interstitial fluorine at the coincidence boundary between RuAl(110) and the O-terminated (0001) surface of α-quartz SiO$_{2}$, one solute atom per 1.26 nm², matched at 10:6 surface cells, rotated by 0°, SiO2 strained by 1.1% and -1% by RPBE (remark: not checked against measurements; an idealized interface, with no sites tried inside the SiO2; the partner has distorted; the host has moments that may be an artifact; the interface was relaxed in a higher electronic state) => E$_{seg}$ at the most stable site, relative to a bulk RuAl interstitial site (negative = bound) -4.94 eV